* Al2SeS (R3m), on the lattice of Ga2SeS: LDA orientationally averaged effective hole mass (harmonic average) 0.403 m₀